Calculated properties

H_i near the SiO2/Si0.75Ge0.25(110) interface, Si0.75Ge0.25 coherently strained to Si, d = 8.5 Å from interface 2 into Si0.75Ge0.25, q = +1: 2 Si neighbours, q = -1: 1 Si neighbours / TASK (remark: one site in one model; the same calculation in HSE06 missed its lab check) / +1/-1 trap level above the Si0.75Ge0.25 valence band edge: 0.33 eV